With r²SCAN, we obtain for W2SSe3 [Pmn2_1] ((001) in-plane biaxial strain of -0.75%) a hole effective mass (harmonic mean over directions) of 0.787 m0.
With PBEsol+D3, we obtain for LiH2OI [Cmcm] (remark: doubtful) a hole effective mass (harmonic mean over directions) of 0.772 m0.
With GLLB-SC, we obtain for Ta2O5 [Cmmm] (+1.6% uniaxial strain along [100]) a hole effective mass (harmonic mean over directions) of 2.649 m0.
Calculations on HgZnS2 [P63mc] with WC yield a hole effective mass (harmonic mean over directions) of 0.197 m0, a C12 of 52.42 GPa, a C13 of 50.81 GPa and a C33 of 116.8 GPa.
Calculations on Ca3ZnF8 [Cmmm] ((100) in-plane biaxial strain of -3.6%) with GGA-PBE (remark: doubtful) yield a hole effective mass (harmonic mean over directions) of 3.995 m0.
With DFT-LDA, we obtain for CdSn2ZnO4 [P4mm] (at 3 GPa) a hole effective mass (harmonic mean over directions) of 1.049 m0.
With GGA-PBEsol, we obtain for CuInW2O8 [P2] (remark: doubtful) a hole effective mass (harmonic mean over directions) of 2.837 m0.
Calculations on ScSi2TaO8 [I-4m2] (+2% uniaxial strain along [001]) with optB86b-vdW yield a hole effective mass (harmonic mean over directions) of 2.381 m0.
With r2SCAN+SOC, we obtain for In3B2N5 [R3m] a hole effective mass (harmonic mean over directions) of 0.252 m0.
With r2SCAN+D3(BJ)-ATM, we obtain for MgSiO3 [C2/m] (+2.25% [010] uniaxial strain) a hole effective mass (harmonic mean over directions) of 2.474 m0, an E_strain of 5.246 meV atom⁻¹ and a tension-positive uniaxial stress of 7.449 GPa.
With GGA-PBEsol, we obtain for ScAlN2 [P-4m2] a hole effective mass (harmonic mean over directions) of 1.856 m0, a shear modulus (VRH average) of 58.03 GPa, a Hill-averaged Young's modulus of 156.2 GPa, a C11 of 295.3 GPa and a C12 of 65.91 GPa.
With PBE+D4, we obtain for SrZnO2 [Pnma] a hole effective mass (harmonic mean over directions) of 1.544 m0.
Calculations on BiIn3O6 [R3] ((0001) in-plane biaxial strain of +1%) with GGA-PBEsol yield a hole effective mass (harmonic mean over directions) of 2.266 m0, an E_strain of 2.093 meV atom⁻¹ and a mean in-plane stress (negative in compression) of 2.625 GPa.
With GGA-PBEsol, we obtain for a sheet of In3GaSe3S (in-plane strain: -1.5%, biaxial) a hole effective mass (harmonic mean over directions) of 0.293 m0, an E_strain of 3.832 meV atom⁻¹ and an average in-plane stress (tensile positive) of -1.232 N/m.
With GGA-PBE, we obtain for Li4NaF5 [I4/mmm] a hole effective mass (harmonic mean over directions) of 2.311 m0.
Calculations on TiSn2Si3O12 [P2] ((100) in-plane biaxial strain of +1%) with GGA-PBEsol (remark: doubtful) yield a hole effective mass (harmonic mean over directions) of 5.916 m0.